Computed values

With r²SCAN, we obtain for a Si-site vacancy close to the interface of a HfO₂/SiO₂ bilayer on Si(110) (2.7 Å into the Si from interface 4, the lower (110) face of Si against SiO2, at a site bonded to 4 Si) (remark: one site in one model; shallow levels aren't counted; a nearby site is lower; a lower state of another sort isn't counted) a stable charge state at the Si VBM of 1 e and a charge state of lowest formation energy at the Si conduction band minimum of -1 e.
With HISS, we obtain for substitutional Cu_Si near the interface of SiO₂ with an Si(001) substrate (in the silicon, 3.6 Å away from interface 1) (remark: one site in one model; shallow levels aren't counted) a stable charge state at the Si VBM of 1 e and a charge state of lowest formation energy at the Si conduction band minimum of -2 e.
With r²SCAN, we obtain for a Si vacancy with added H near the interface of Si₄O₅N₂ on Si(001) (in the silicon, 1.0 Å away from interface 1) (remark: one site in one model; shallow levels aren't counted; the passivant doesn't stay bonded at the defect; the defect moves or rebonds away from this site) a stable charge state at the Si VBM of 1 e and a charge state of lowest formation energy at the Si conduction band minimum of -1 e.
With r²SCAN, we obtain for a Si-site vacancy close to the interface of a Hf₀.₅Zr₀.₅O₂/SiO₂ bilayer on Si(001) (on the Si side, 7.2 Å from interface 1 (SiO₂ on the top (001) face of Si), site with 4 Si nearest neighbors) (remark: one site in one model; shallow levels aren't counted; a nearby site is lower; a lower state of another sort isn't counted; the defect moves or rebonds away from this site) a stable charge state at the Si VBM of 1 e and a charge state of lowest formation energy at the Si conduction band minimum of -2 e.
Calculations on V_N near the Si₃N₄/Si(001) interface (at a depth of 2.1 Å in amorphous Si₃N₄ from interface 1) with HSE06 (remark: one site in one model; shallow levels aren't counted; a lower state of another sort isn't counted) yield a stable charge state at the Si VBM of 1 e and a charge state of lowest formation energy at the Si conduction band minimum of 0.00 e.
Calculations on a Si vacancy defect near the (001) Si/Al₂O₃ interface (0.4 Å into the Si from interface 2, the lower (001) face of Si against Al2O3, at a site bonded to 2 O + 2 Si) with HISS (remark: one site in one model; shallow levels aren't counted; includes a wider rearrangement of the stack; the carrier is trapped on other atoms nearby; its rebonding leaves an atom further out short of a bond) yield a stable charge state at the Si VBM of 1 e and a charge state of lowest formation energy at the Si conduction band minimum of -2 e.
With HISS, we obtain for interstitial H near the interface of Si2N2O on Si(001) (8.4 Å into the Si from interface 1, bonded to 2 Si at charge +1, bonded to 1 Si at charge -1) (remark: one site in one model; shallow levels aren't counted) a stable charge state at the Si VBM of 1 e and a charge state of lowest formation energy at the Si conduction band minimum of -1 e.